First-principles data

Fe2Pt7 (Fmmm, #69) by r2SCAN → lowest optical phonon at the zone centre (negative if imaginary) 81.30 cm⁻¹